## Al2AuAgSc2 [P3, #143]
DFT (r2SCAN) results
remark: doubtful
energy of mixing from ScAuAl and ScAgAl in the P-62c structure: 2.062 meV/atom

## Al3Au2AgSc3 [P31c, #159]
r2SCAN+D3(BJ)-ATM results
remark: doubtful
energy of mixing from ScAuAl and ScAgAl in the P-62c structure: 6.382 meV/atom